Computed values

formula  space group  system  functional  result  measured
C22H32Se4  P-1, No. 2  -  rVV10  lowest optical phonon at the zone centre (negative if imaginary) 34.23 cm⁻¹  -
Rb2SnCl4I2  I4/mmm  -  GW (G0W0@r2SCAN)  onset of strong absorption (10 per μm) 4.834 eV; reflectance at 589 nm 7.640 %; refractive index at 589 nm 1.764; extinction coefficient at 589 nm 0.000; refractive index at 193 nm 1.924; extinction coefficient at 193 nm 0.055  -
TiCa2S2Se2  I4/mmm, No. 139  -  r2SCAN  density 3.559 g/cm³; mean distance to the nearest neighbour 2.566 Å; lattice constant a 4.645 Å; lattice constant c 15.14 Å; mean distance from the Ti site to its 6 nearest neighbours 2.413 Å  -
Al7Ni3Pt2Rh2  P4/mmm, No. 123  -  HISS  density of states within about 0.4 eV of the Fermi level 0.245 states/eV per atom  -
LaLuP2  R-3m  -  r2SCAN  density 6.401 g/cm³; mean distance to the nearest neighbour 2.863 Å; lattice constant a 4.103 Å; lattice constant c 20.06 Å; mean distance from the Lu site to its 6 nearest neighbours 2.824 Å  -
WSI4  P-1  -  LDA  volume 30.8 Å³ per atom  -
tetramanganese nitride  Pm-3m, No. 221  (110) in-plane biaxial strain of -1.5%  HSE06  density of states within about 0.2 eV of the Fermi level 0.476 states/eV per atom; spin polarisation near the Fermi level 18.36 %; largest spin moment on one atom 3.847 μB  unstrained Mn4N (Pm-3m): ordered moment 3.9 μB (for Mn, corner site, neutron diffraction)
HgCo2RhSc4  R-3m, No. 166  (0001) in-plane biaxial strain of -2.4%  PBEsol+DMFT  largest lasting moment of a d shell in the paramagnet 0.323 μB; largest instantaneous moment of a d shell 1.452 μB; mass enhancement of the quasiparticles 1.351  -